Calculated properties

Calculations on Sc₃Rh₃Ge₂As (space group P-62m, No. 189) with r²SCAN yield a ρλ along the worst axis of 66.9 ×10⁻¹⁶ Ω m².